DFT results

Q: What does PBEsol give for K8NaLi3P4 (Imm2)?
A: The atomic volume is 28 Å³/atom.

Task: estimate the r2SCAN+D3(BJ) result for ordered Sn₀.₇₅Ge₀.₂₅SSe₀.₅Te₀.₅ (Cm, #8).
Answer: atomic volume 26 Å³/atom

Q: What does Stillinger-Weber (force field) give for the cadmium mercury telluride CdHg₅Te₆ (P31m, #157)?
A: The atomic volume is 34 Å³/atom.

Task: estimate the MACE-MPA-0 (machine-learned potential) result for ordered Mg₀.₂₅Cd₀.₇₅Te₀.₁₂₅S₀.₁₂₅Se₀.₇₅ (P1, #1).
Answer: atomic volume 30 Å³/atom